Q: What does DFT-r2SCAN give for V$_{4}$ZnC$_{2}$S [No. 187]?
A: The E$_{f}$ is -0.63 eV atom⁻¹.

Q: What does r2SCAN+rVV10 give for Tl3GdI6 [C2]?
A: The E$_{f}$ is -1.04 eV atom⁻¹.